Simulation summary

With r²SCAN+rVV10, we obtain for spinel MgSe4Y2 a F_vib(50 K) of 27 meV/atom, a F_vib(100 K) of 23 meV/atom, a F_vib(200 K) of 2 meV/atom, a F_vib(298 K) of -31 meV/atom, a F_vib(600 K) of -174 meV/atom and a F_vib(1000 K) of -423 meV/atom.
With r2SCAN, we obtain for Hf6Ni16Ge7 in Fm-3m a F_vib(50 K) of 33 meV/atom, a F_vib(100 K) of 30 meV/atom, a F_vib(200 K) of 14 meV/atom, a F_vib(298 K) of -13 meV/atom, a F_vib(600 K) of -139 meV/atom and a F_vib(1000 K) of -366 meV/atom.
Calculations on F13Hf2K5 in C2/m, no. 12 with r2SCAN yield a F_vib(50 K) of 43 meV/atom, a F_vib(100 K) of 40 meV/atom, a F_vib(200 K) of 25 meV/atom, a F_vib(298 K) of 0.0 meV/atom, a F_vib(600 K) of -116 meV/atom and a F_vib(1000 K) of -329 meV/atom.
Calculations on Al2CTe in I-42d, no. 122 with r2SCAN yield a F_vib(50 K) of 61 meV/atom, a F_vib(100 K) of 59 meV/atom, a F_vib(200 K) of 49 meV/atom, a F_vib(298 K) of 30 meV/atom, a F_vib(600 K) of -65 meV/atom and a F_vib(1000 K) of -246 meV/atom.
With r2SCAN, we obtain for δ-S3Y2 in P21/m, no. 11 a F_vib(50 K) of 36 meV/atom, a F_vib(100 K) of 33 meV/atom, a F_vib(200 K) of 18 meV/atom, a F_vib(298 K) of -9 meV/atom, a F_vib(600 K) of -131 meV/atom and a F_vib(1000 K) of -352 meV/atom.
With r2SCAN, we obtain for CaZnSiO4·H2O in Cc, no. 9 a F_vib(50 K) of 124 meV/atom, a F_vib(100 K) of 123 meV/atom, a F_vib(200 K) of 116 meV/atom, a F_vib(298 K) of 104 meV/atom, a F_vib(600 K) of 35 meV/atom and a F_vib(1000 K) of -104 meV/atom.
With r²SCAN+U, we obtain for In2MnO6Ti in R3, no. 146 a F_vib(50 K) of 62 meV/atom, a F_vib(100 K) of 61 meV/atom, a F_vib(200 K) of 52 meV/atom, a F_vib(298 K) of 36 meV/atom, a F_vib(600 K) of -52 meV/atom and a F_vib(1000 K) of -225 meV/atom.
With r²SCAN+rVV10, we obtain for Cs2Se3Sn in C2/m, no. 12 a F_vib(50 K) of 16 meV/atom, a F_vib(100 K) of 6 meV/atom, a F_vib(200 K) of -29 meV/atom, a F_vib(298 K) of -76 meV/atom, a F_vib(600 K) of -263 meV/atom and a F_vib(1000 K) of -571 meV/atom.
Calculations on N3Sc2Y in Immm, no. 71 with r2SCAN yield a F_vib(50 K) of 63 meV/atom, a F_vib(100 K) of 63 meV/atom, a F_vib(200 K) of 55 meV/atom, a F_vib(298 K) of 41 meV/atom, a F_vib(600 K) of -42 meV/atom and a F_vib(1000 K) of -207 meV/atom.
With r2SCAN, we obtain for AsGeNSr2 in P21/m, no. 11 a F_vib(50 K) of 34 meV/atom, a F_vib(100 K) of 30 meV/atom, a F_vib(200 K) of 10 meV/atom, a F_vib(298 K) of -21 meV/atom, a F_vib(600 K) of -157 meV/atom and a F_vib(1000 K) of -396 meV/atom.
With r2SCAN, we obtain for NiRuSn2Ta2 in I-42d, no. 122 a F_vib(50 K) of 31 meV/atom, a F_vib(100 K) of 28 meV/atom, a F_vib(200 K) of 10 meV/atom, a F_vib(298 K) of -19 meV/atom, a F_vib(600 K) of -150 meV/atom and a F_vib(1000 K) of -383 meV/atom.
With r2SCAN, we obtain for BaNi2P4 in Immm a F_vib(50 K) of 44 meV/atom, a F_vib(100 K) of 42 meV/atom, a F_vib(200 K) of 28 meV/atom, a F_vib(298 K) of 5 meV/atom, a F_vib(600 K) of -106 meV/atom and a F_vib(1000 K) of -311 meV/atom.